{"compound": "1T-HfSe2", "system": "-4.5% isotropic strain within the (0001) plane", "method": "rev-vdW-DF2", "energy relative to the unstrained cell [meV/atom]": 48.52, "mean in-plane stress, positive in tension [GPa]": -7.010}
{"compound": "InGaZnO4", "space_group": "R3m", "system": "+0.75% biaxial strain in the (0001) plane", "method": "PET-OMAD-S+D3(BJ) (machine-learned potential)", "energy relative to the unstrained cell [meV/atom]": 1.100, "mean in-plane stress, positive in tension [GPa]": 1.998}
{"compound": "cuprite-type Ag2O", "system": "+1.6% isotropic strain within the (110) plane", "method": "MACE-MPA-0+D3(BJ) (machine-learned potential)", "energy relative to the unstrained cell [meV/atom]": -0.019, "mean in-plane stress, positive in tension [GPa]": 0.000}
{"compound": "As2Te3", "space_group": "C2/m", "system": "-0.8% uniaxial deformation along [100]", "method": "PBE+D3(BJ)", "energy relative to the unstrained cell [meV/atom]": 0.285, "uniaxial stress, positive in tension [GPa]": -0.426}
{"compound": "Li2AsPS6", "space_group": "Cm", "system": "+1% isotropic strain within the (100) plane", "method": "PET-OMat-S+D3(BJ) (machine-learned potential)", "energy relative to the unstrained cell [meV/atom]": 0.527, "mean in-plane stress, positive in tension [GPa]": 0.425}
{"compound": "wurtzite MgTe", "system": "-2% isotropic strain within the (11-20) plane", "method": "SCAN", "energy relative to the unstrained cell [meV/atom]": 4.679, "mean in-plane stress, positive in tension [GPa]": -1.071}
{"compound": "cubic perovskite LaAlO3", "system": "+1% isotropic strain within the (001) plane", "method": "revPBE+D3(BJ)", "energy relative to the unstrained cell [meV/atom]": 2.518, "mean in-plane stress, positive in tension [GPa]": 3.666}
{"compound": "Au2In3Sb", "space_group": "R3m", "system": "-2.25% equibiaxial strain in (0001), other strain components zero", "method": "DFT-PBEsol", "remark": "doubtful", "energy relative to the unstrained cell [meV/atom]": 13.46}
{"compound": "ordered Sn0.25Si0.75O2", "space_group": "C2/m", "system": "uniaxial ε_[010] = -3%, ε⊥ = 0", "method": "rigid-ion Morse (force field)", "energy relative to the unstrained cell [meV/atom]": 14.15, "uniaxial stress, positive in tension [GPa]": -17.35}
{"compound": "Na5H7Se4O18", "space_group": "P-1", "system": "-1.2% biaxial strain in the (010) plane", "method": "PET-OMat-S+D3(BJ) (machine-learned potential)", "energy relative to the unstrained cell [meV/atom]": 0.776, "mean in-plane stress, positive in tension [GPa]": -0.869}
{"compound": "Gd2CuO4", "space_group": "I4/mmm", "system": "+1.5% biaxial strain in the (001) plane", "method": "MACE-MPA-0 (machine-learned potential)", "energy relative to the unstrained cell [meV/atom]": 6.619, "mean in-plane stress, positive in tension [GPa]": 5.312}
{"compound": "GeWO5", "space_group": "Pmma", "system": "+0.5% uniaxial deformation along [100]", "method": "DFT-PBE", "energy relative to the unstrained cell [meV/atom]": 0.185, "uniaxial stress, positive in tension [GPa]": 1.286}
{"compound": "SrHfBi2Sb2", "space_group": "Aem2", "system": "-1.5% biaxial strain in the (100) plane", "method": "PET-MAD-S 1.6 (machine-learned potential)", "energy relative to the unstrained cell [meV/atom]": 4.506, "mean in-plane stress, positive in tension [GPa]": -1.660}
{"compound": "Li8PbO6", "space_group": "R-3", "system": "-0.8% uniaxial strain along [0001]", "method": "DFT-PBEsol", "energy relative to the unstrained cell [meV/atom]": 0.346, "uniaxial stress, positive in tension [GPa]": -1.148}
{"compound": "rock-salt LuS", "space_group": "Fm-3m", "system": "-3% biaxial strain in the (110) plane, other dimensions held", "method": "PET-OMat-S (machine-learned potential)", "energy relative to the unstrained cell [meV/atom]": 27.34, "mean in-plane stress, positive in tension [GPa]": -8.296}
{"compound": "hexagonal LiO", "space_group": "P63/mmc", "system": "-0.75% biaxial strain in the (0001) plane", "method": "DFT-r2SCAN", "energy relative to the unstrained cell [meV/atom]": 0.854, "mean in-plane stress, positive in tension [GPa]": -1.853}
{"compound": "Ti2Ta2Ru5Al", "space_group": "Amm2", "system": "uniaxial ε_[001] = +2%, ε⊥ = 0", "method": "MACE-MPA-0 (machine-learned potential)", "energy relative to the unstrained cell [meV/atom]": 6.517, "uniaxial stress, positive in tension [GPa]": 6.794}
{"compound": "AgInBi", "space_group": "Imm2", "system": "uniaxial ε_[010] = +2%, ε⊥ = 0", "method": "DFT-r2SCAN", "remark": "doubtful", "energy relative to the unstrained cell [meV/atom]": 1.829}
{"compound": "FeAl", "space_group": "Pm-3m", "system": "-2% isotropic strain within the (110) plane", "method": "MEAM (force field)", "energy relative to the unstrained cell [meV/atom]": 7.646, "mean in-plane stress, positive in tension [GPa]": -5.140}
{"compound": "TaWN2", "space_group": "P3m1", "system": "+4.5% isotropic strain within the (0001) plane", "method": "SevenNet-0 (machine-learned potential)", "energy relative to the unstrained cell [meV/atom]": 57.67, "mean in-plane stress, positive in tension [GPa]": 13.52}
{"compound": "monoclinic HfO2", "system": "+2% equibiaxial strain in (001), other strain components zero", "method": "PET-OMat-S (machine-learned potential)", "energy relative to the unstrained cell [meV/atom]": 14.40, "mean in-plane stress, positive in tension [GPa]": 9.368}
{"compound": "ordered Ga0.75Al0.25P0.5As0.5", "space_group": "Amm2", "system": "+1.2% uniaxial deformation along [010]", "method": "PET-OMat-S+D3(BJ) (machine-learned potential)", "energy relative to the unstrained cell [meV/atom]": 1.159, "uniaxial stress, positive in tension [GPa]": 1.379}
{"compound": "ordered W0.5Mo0.5Se2", "space_group": "P-3m1", "system": "+3% isotropic strain within the (0001) plane", "method": "GFN1-xTB (tight binding)", "energy relative to the unstrained cell [meV/atom]": 18.30, "mean in-plane stress, positive in tension [GPa]": 4.814}
{"compound": "Sc2O2S", "space_group": "P6_3/mmc", "system": "+1.5% uniaxial deformation along [1-100]", "method": "PET-OMAD-S (machine-learned potential)", "energy relative to the unstrained cell [meV/atom]": 1.480, "uniaxial stress, positive in tension [GPa]": 2.385}